| Compound | Symmetry | Case | Theory | Net spin moment of the cell [μB] | Largest spin moment on one atom [μB] |
|---|---|---|---|---|---|
| MgSiO3 (magnesium metasilicate) | P-1 | lithium atom occupying a magnesium lattice site, 1 in 6 | DFT-PBE | 1 | 0.149 |
| fluorite-type lead difluoride | - | sulfur atom occupying a fluorine lattice site, 1 in 16 | DFT-PBE | 0.998 | 0.286 |